* solid Ga(iPr-guan)(NMe2)2, molecular solid, P21/c, 4 f.u. per primitive cell: r2SCAN+rVV10//rev-vdW-DF2 (remark: the same calculation in rev-vdW-DF2 missed its lab check on differences between like compounds) electronic sublimation energy (no vibrational corrections) 122.8 kJ/mol, enthalpy of sublimation at 298 K, estimated as the static sublimation energy minus 2RT 117.8 kJ/mol
* solid C9H27Ge3P (SMILES [CH3][Ge]([CH3])([CH3])[P]([Ge]([CH3])([CH3])[CH3])[Ge]([CH3])([CH3])[CH3]), molecular crystal, sp. gr. P21/c, Z(primitive) = 4, assumed isotypic with the Si analogue: PBE0-D4//rev-vdW-DF2 (remark: the same calculation in rev-vdW-DF2 missed its lab check on differences between like compounds) electronic sublimation energy (no vibrational corrections) 85.3 kJ/mol, enthalpy of sublimation at 298 K, estimated as the static sublimation energy minus 2RT 80.3 kJ/mol, D4 dispersion contribution to the static sublimation energy 98.5 kJ/mol
* solid Ti(C5Me5)(C7H15N2)(Me)2 (C7H15N2 has SMILES CCN=C[N-]C(C)(C)C), molecular crystal, space group P21/c, 4 formula units per primitive cell, hypothetical packing copied from the Zr analogue, an ordered model of a disordered crystal: r2SCAN-D4//rev-vdW-DF2 (remark: the same calculation in rev-vdW-DF2 missed its lab check on differences between like compounds) electronic sublimation energy (no vibrational corrections) 111.1 kJ/mol, enthalpy of sublimation at 298 K, estimated as the static sublimation energy minus 2RT 106.2 kJ/mol, D4 dispersion contribution to the static sublimation energy 77.3 kJ/mol
* solid W(C5H4tBu)2H2, molecular crystal, sp. gr. P-1, Z(primitive) = 2, assumed isotypic with the Mo analogue: rev-vdW-DF2 (remark: this method missed its lab check on differences between like compounds; this functional's sublimation energies depend on the pseudopotentials) electronic sublimation energy (no vibrational corrections) 121.9 kJ/mol, enthalpy of sublimation at 298 K, estimated as the static sublimation energy minus 2RT 116.9 kJ/mol, static sublimation energy without molecular relaxation 124.0 kJ/mol, energy of the gas-phase optimised molecule relative to the isolated molecule in its crystal conformation -2.2 kJ/mol
* sublimation 1/2 Al2(StBu)6(s) → AlC12H27S3(g), molecular crystal, space group P-1, 1 formula unit per primitive cell, an ordered model of a disordered crystal: r2SCAN-D4//rev-vdW-DF2 (remark: the same calculation in rev-vdW-DF2 missed its lab check on differences between like compounds) electronic sublimation energy (no vibrational corrections) 161.0 kJ/mol, enthalpy of sublimation at 298 K, estimated as the static sublimation energy minus 2RT 156.1 kJ/mol
* the sublimation 1/2 Ga2(C8H15N2)2(Me)4(s) → GaC10H21N2(g) (C8H15N2 has SMILES CC(C)(C)N=C1CCC[N-]1), molecular crystal, space group P21/c, 4 formula units per primitive cell, hypothetical packing copied from the Al analogue: r2SCAN-D4//rev-vdW-DF2 (remark: the same calculation in rev-vdW-DF2 missed its lab check on differences between like compounds) electronic sublimation energy (no vibrational corrections) 108.5 kJ/mol, enthalpy of sublimation at 298 K, estimated as the static sublimation energy minus 2RT 103.5 kJ/mol
* solid Rh(C6H10O)(C5H5) (C6H10O has SMILES C=CCOCC=C), molecular crystal, sp. gr. P21/c, Z(primitive) = 4, assumed isotypic with the Co analogue: r2SCAN-D4//rev-vdW-DF2 (remark: the same calculation in rev-vdW-DF2 missed its lab check on differences between like compounds) electronic sublimation energy (no vibrational corrections) 97.4 kJ/mol, enthalpy of sublimation at 298 K, estimated as the static sublimation energy minus 2RT 92.4 kJ/mol, D4 dispersion contribution to the static sublimation energy 58.8 kJ/mol
* solid Au(C9H18N2)(hmds) (C9H18N2 has SMILES CC(C)N1[C-]=[N+](C(C)C)CC1), molecular solid, C2/c, 2 f.u. per primitive cell: r2SCAN-D4//rev-vdW-DF2 (remark: the same calculation in rev-vdW-DF2 missed its lab check on differences between like compounds) electronic sublimation energy (no vibrational corrections) 135.1 kJ/mol, enthalpy of sublimation at 298 K, estimated as the static sublimation energy minus 2RT 130.1 kJ/mol, D4 dispersion contribution to the static sublimation energy 85.6 kJ/mol
* solid Ga(NMe3)H3, molecular crystal, space group R3: rev-vdW-DF2 (remark: this method missed its lab check on differences between like compounds; this functional's sublimation energies depend on the pseudopotentials) electronic sublimation energy (no vibrational corrections) 66.0 kJ/mol, ΔH_sub(298 K) 61.0 kJ/mol, static sublimation energy without molecular relaxation 71.1 kJ/mol, energy of the gas-phase optimised molecule relative to the isolated molecule in its crystal conformation -5.1 kJ/mol
* solid Ti(C6H7N2)2(NMe2)2 (C6H7N2 has SMILES CN=c1cccc[n-]1), molecular crystal, space group Fdd2, 2 formula units per primitive cell: r2SCAN-D4//rev-vdW-DF2 (remark: the same calculation in rev-vdW-DF2 missed its lab check on differences between like compounds) electronic sublimation energy (no vibrational corrections) 115.2 kJ/mol, enthalpy of sublimation at 298 K, estimated as the static sublimation energy minus 2RT 110.3 kJ/mol, D4 dispersion contribution to the static sublimation energy 80.8 kJ/mol
* solid Mo(C8H10)(CO)3 (C8H10 has SMILES Cc1cccc(C)c1), molecular crystal, space group P21/m, 2 formula units per primitive cell, hypothetical packing copied from the Cr analogue: rev-vdW-DF2 (remark: this method missed its lab check on differences between like compounds; this functional's sublimation energies depend on the pseudopotentials) electronic sublimation energy (no vibrational corrections) 110.3 kJ/mol, ΔH_sub(298 K) 104.4 kJ/mol, static sublimation energy without molecular relaxation 113.7 kJ/mol, energy of the gas-phase optimised molecule relative to the isolated molecule in its crystal conformation -3.4 kJ/mol
* the sublimation 1/2 Ga2(C6H9F3NO)2(Me)4(s) → GaC8F3H15NO(g) (C6H9F3NO has SMILES CC(C)(C)N=C([O-])C(F)(F)F), molecular crystal, space group P21/c, 2 formula units per primitive cell, hypothetical packing copied from the Al analogue, an ordered model of a disordered crystal: rev-vdW-DF2 (remark: this method missed its lab check on differences between like compounds; this functional's sublimation energies depend on the pseudopotentials) electronic sublimation energy (no vibrational corrections) 84.6 kJ/mol, enthalpy of sublimation at 298 K, estimated as the static sublimation energy minus 2RT 79.7 kJ/mol
* sublimation 1/2 Rh2(C5HF6N2)4(MeCN)2(s) → RhC12F12H5N5(g) (C5HF6N2 has SMILES FC(F)(F)c1cc(C(F)(F)F)[n-]n1), P-1 molecular crystal with 1 formula unit in the primitive unit cell: r2SCAN+rVV10//rev-vdW-DF2 (remark: the same calculation in rev-vdW-DF2 missed its lab check on differences between like compounds) electronic sublimation energy (no vibrational corrections) 385.1 kJ/mol, enthalpy of sublimation at 298 K, estimated as the static sublimation energy minus 2RT 380.1 kJ/mol
* solid Co(iPr-amd)2, molecular solid with C2/c symmetry, 2-formula-unit primitive cell, idealized ordered version of a disordered crystal: PBE0-D4//rev-vdW-DF2 (remark: the same calculation in rev-vdW-DF2 missed its lab check on differences between like compounds) electronic sublimation energy (no vibrational corrections) 99.3 kJ/mol, ΔH_sub(298 K) 95.3 kJ/mol, D4 dispersion contribution to the static sublimation energy 125.4 kJ/mol
* solid Ga(py)Cl2H, molecular solid, P-1, 4 f.u. per primitive cell: rev-vdW-DF2 (remark: this method missed its lab check on differences between like compounds; this functional's sublimation energies depend on the pseudopotentials) electronic sublimation energy (no vibrational corrections) 107.9 kJ/mol, enthalpy of sublimation at 298 K, estimated as the static sublimation energy minus 2RT 102.9 kJ/mol, static sublimation energy without molecular relaxation 115.6 kJ/mol, energy of the gas-phase optimised molecule relative to the isolated molecule in its crystal conformation -7.7 kJ/mol
* the sublimation 1/2 Ti2(C4H11N)4(NtBu)2Cl4(s) → TiC12Cl2H31N3(g) (C4H11N has SMILES CC(C)(C)N), molecular crystal, space group P21/c, 2 formula units per primitive cell: rev-vdW-DF2 (remark: this method missed its lab check on differences between like compounds; this functional's sublimation energies depend on the pseudopotentials) electronic sublimation energy (no vibrational corrections) 177.0 kJ/mol, enthalpy of sublimation at 298 K, estimated as the static sublimation energy minus 2RT 172.0 kJ/mol
* solid Zn(tBu)2, Pnma molecular crystal, 4 f.u. per primitive cell: PBE0-D4//rev-vdW-DF2 (remark: the same calculation in rev-vdW-DF2 missed its lab check on differences between like compounds) electronic sublimation energy (no vibrational corrections) 65.6 kJ/mol, ΔH_sub(298 K) 61.3 kJ/mol, D4 dispersion contribution to the static sublimation energy 73.8 kJ/mol
* sublimation Sn3(Me)6S3(s) → Sn3(Me)6S3(g), crystal of discrete molecules, P43212, 4 f.u. per primitive cell: rev-vdW-DF2 (remark: this method missed its lab check on differences between like compounds; this functional's sublimation energies depend on the pseudopotentials) electronic sublimation energy (no vibrational corrections) 118.9 kJ/mol, enthalpy of sublimation at 298 K, estimated as the static sublimation energy minus 2RT 114.0 kJ/mol, static sublimation energy without molecular relaxation 145.0 kJ/mol, energy of the gas-phase optimised molecule relative to the isolated molecule in its crystal conformation -26.1 kJ/mol
* sublimation 1/4 Zn4(C5H9O)4(Et)4(s) → ZnC7H14O(g) (C5H9O has SMILES [O-]C1CCCC1), crystal of discrete molecules, P21, 2 f.u. per primitive cell: r2SCAN+rVV10//rev-vdW-DF2 (remark: the same calculation in rev-vdW-DF2 missed its lab check on differences between like compounds) electronic sublimation energy (no vibrational corrections) 186.4 kJ/mol, enthalpy of sublimation at 298 K, estimated as the static sublimation energy minus 2RT 181.5 kJ/mol
* solid Ga(CH2tBu)(acac)(Me) (CH2tBu has SMILES CC(C)(C)[CH2-]), molecular crystal, space group P21/c, 4 formula units per primitive cell, hypothetical packing copied from the In analogue: rev-vdW-DF2 (remark: this method missed its lab check on differences between like compounds; this functional's sublimation energies depend on the pseudopotentials) electronic sublimation energy (no vibrational corrections) 89.6 kJ/mol, enthalpy of sublimation at 298 K, estimated as the static sublimation energy minus 2RT 84.7 kJ/mol, static sublimation energy without molecular relaxation 97.6 kJ/mol, energy of the gas-phase optimised molecule relative to the isolated molecule in its crystal conformation -8.0 kJ/mol
* sublimation 1/2 Zn2(C9H18NS2)4(s) → ZnC18H36N2S4(g) (C9H18NS2 has SMILES CCCCN(CCCC)C(=S)[S-]), molecular solid with P21/c symmetry, 4-formula-unit primitive cell, idealized ordered version of a disordered crystal: r2SCAN-D4//rev-vdW-DF2 (remark: the same calculation in rev-vdW-DF2 missed its lab check on differences between like compounds) electronic sublimation energy (no vibrational corrections) 168.7 kJ/mol, enthalpy of sublimation at 298 K, estimated as the static sublimation energy minus 2RT 163.8 kJ/mol
* solid Bi(iPr)3, molecular crystal, space group Pc, 2 formula units per primitive cell: rev-vdW-DF2 (remark: this method missed its lab check on differences between like compounds; this functional's sublimation energies depend on the pseudopotentials) electronic sublimation energy (no vibrational corrections) 82.6 kJ/mol, enthalpy of sublimation at 298 K, estimated as the static sublimation energy minus 2RT 77.6 kJ/mol, static sublimation energy without molecular relaxation 85.2 kJ/mol, energy of the gas-phase optimised molecule relative to the isolated molecule in its crystal conformation -2.7 kJ/mol
* solid W(C6H9)(C5H5)(CO)2 (C6H9 has SMILES C1=CCCC[CH-]1), molecular crystal, space group P21/c, 4 formula units per primitive cell, hypothetical packing copied from the Cr analogue: PBE0-D4//rev-vdW-DF2 (remark: the same calculation in rev-vdW-DF2 missed its lab check on differences between like compounds) electronic sublimation energy (no vibrational corrections) 103.8 kJ/mol, enthalpy of sublimation at 298 K, estimated as the static sublimation energy minus 2RT 98.9 kJ/mol, D4 dispersion contribution to the static sublimation energy 102.2 kJ/mol
* V(C5H5)2(cr), molecular solid, P21/c, 2 f.u. per primitive cell: PBE0-D4//rev-vdW-DF2 (remark: the same calculation in rev-vdW-DF2 missed its lab check on differences between like compounds) electronic sublimation energy (no vibrational corrections) 74.3 kJ/mol, ΔH_sub(298 K) 68.4 kJ/mol, D4 dispersion contribution to the static sublimation energy 77.6 kJ/mol